Simulation summary

Task: estimate the the Wannier-Mott model (on r2SCAN's masses and permittivity) result for InZn2LiSe4 (P-42m).
Answer: theoretical binding energy of the exciton associated with the optical gap 0.04 eV